## near-interfacial O_i defect in an a-HfO2/a-In2O3 stack, at a depth of 3.0 Å in amorphous HfO2 from interface 2, bonded to 3 Hf + 1 O for q = 0 and to 3 Hf for q = -2
r2SCAN meta-GGA results
remark: one site in one model; one charge is only metastable; the same calculation in HSE06 missed its lab check
(0/-1) charge transition level above the a-In2O3 VBM: 1.24 eV